Within r2SCAN+rVV10, polar o-ZrO2 co-doped on the cation sublattice with Mg (3.12%) and Ta (6.25%) (cell relaxed to zero stress, single Zr29Ta2MgO64 SQS, all units switched together via the tetragonal structure) is found to have an average anion displacement relative to the cations of 0.567 Å and a path-averaged Z* per anion of -1.98 e.

Within r2SCAN+rVV10, Co_2 on O-terminated TiN(111) (O filling the next N layer's sites, H on 1/3 of the O) (lowest in energy among the heaped or upright isomers) (remark: an idealized termination) is found to have a r_min(Co-Co) within the cluster of 2.15 Å, a shortest interatomic distance to O in the surface of 1.98 Å, a net atomic charge summed over the cluster, Bader method of 0.53 e, a cluster net spin magnetic moment from Hirshfeld analysis of 4.6 μB and a metal–support adhesion energy of the whole cluster, with the free cluster held in its adsorbed shape (positive if bound) of 2.15 eV.

Within ωB97X-D3(BJ), the gas-phase ligand exchange MoH2(EtCp)2 + SiH2Cl2 → MoH(EtCp)2Cl + SiH3Cl is found to have a r(Mo–Cl) for the bond formed in the first product of 2.46 Å, a MBO(Mo–Cl) for the new bond in the first product of 0.81, a Hirshfeld partial charge on the Mo atom of the first product of 0.43 e, a r(Si–H) for the bond formed in the second product of 1.48 Å, a Mayer bond order (MBO) of the newly formed Si–H bond in the second product of 0.95 and a charge on the silicon centre in the second product by Hirshfeld partitioning of 0.34 e.

Y on Hf's site next to Zr on Hf's site in monoclinic HfO2 in P21/c (charge 0, spin 1/2, about C1 symmetry) was studied in HSE06, where its spin population summed over all Hf atoms equals -0.03 electrons, its spin population summed over all O atoms equals 1.04 electrons, its spin population summed over all Y atoms equals 0.00 electrons and its spin population summed over all Zr atoms equals 0.00 electrons.